Nd$_{8}$Ti$_{8}$O$_{19}$Se$_{9}$ (Pmmm) by a learned potential, harmonic, on a structure that the potential relaxed and DFT didn't => lowest Γ-point optical phonon frequency from a machine-learned potential (negative if imaginary) -77 cm^-1, ω$_{max}$(Γ) (MLIP, no LO-TO splitting) 888 cm^-1, lowest vibrational wavenumber among modes that double the unit cell (machine-learned force field, negative when imaginary) -77 cm^-1, wavenumber of the largest imaginary mode from a machine-learned force field (written as negative, 0 if absent) -77 cm^-1, highest phonon wavenumber calculated with a machine-learning force field 902 cm^-1
BeAs$_{2}$ (I4$_{1}$22) by HSE06, on the structure from r2SCAN+rVV10 => electronic contribution to the relative permittivity at the HSE06 level 14.69
AlGeTe (R$\bar{3}$m) by r2SCAN+D4 => total magnetic moment per atom 0.00 μ_B/atom
YbRhH$_{3}$ (Pm$\bar{3}$m) by DFT-r2SCAN => crystal density 9.68 g/cm³, E$_{coh}$ 3.55 eV/atom, N(E$_{F}$) 0.79 per eV per atom
ScNbO$_{2}$F$_{4}$ (Amm2) by r2SCAN+rVV10 => total magnetic moment per atom 0.00 μ_B/atom
K$_{6}$Na(AsF$_{6}$)$_{7}$ (P$\bar{3}$) by r2SCAN+rVV10 => crystal density 2.87 g/cm³, ΔE vs. competing phases 41 meV atom⁻¹, E$_{coh}$ 3.80 eV/atom
La$_{5}$AcIn$_{2}$ (I4/mmm) by DFT-PBEsol => total magnetic moment per atom 0.00 μ_B/atom
Ti3AlC2 (P63/mmc) by anisotropic Eliashberg theory in PBEsol => T$_{c}$ (aniso. Eliashberg) 0.0 K